DFT results

r2SCAN run on (011) orthorhombic K2PdS2 surface (Immm, no. 71), K-terminated, with S beneath, from the bulk band edges finished: electron affinity = 2.17 eV
r2SCAN on a learned potential's paths run on tetragonal AlMg3Rh4 (P4/mmm, no. 123), interstitial rhodium (Rh_i) diffusion, path: the easiest that leads in all three directions finished: migration barrier Em for 3D percolation = 0.99 eV
r2SCAN with HSE06 band edges run on beta-CdP2 (P43212, no. 96), phosphorus-site carbon (CP), site 8b at 0.02 0.02 0.63 finished: emission linewidth at 300 K for electron capture by the 0 charge state = 0.27 eV
HSE06 run on alpha-Al2O3 (R-3c), interstitial H next to interstitial H (remark: a lower state of H_i–H_i(+3) may be missing) finished: binding energy of the complex for p-type limit, EF = Ev (positive if bound) = 0.51 eV